Computed values

At the r2SCAN+rVV10 level, Ruddlesden-Popper Ba2SnO4 [I4/mmm] (species: H2O) shows an energy given off on taking up H2O of 1.37 eV per molecule and a mass that the first step takes up as H2O of 2.0 %.
According to r2SCAN meta-GGA, tetragonal CsAgHg3O4 [P-42m, tetragonal] (species: H2O) has an energy given off on taking up H2O of 1.05 eV per molecule and a mass that the first step takes up as H2O of 3.0 %.
At the r2SCAN meta-GGA level, Cs2ZnSiO4 [I-4] (species: H2O) shows an energy given off on taking up H2O of 0.91 eV per molecule and a mass that the first step takes up as H2O of 6.4 %.
At the r2SCAN meta-GGA level, cubic Li2NiGe [F-43m, cubic] (species: H2O) shows an energy given off on taking up H2O of 4.05 eV per molecule and a mass that the first step takes up as H2O of 2.5 %.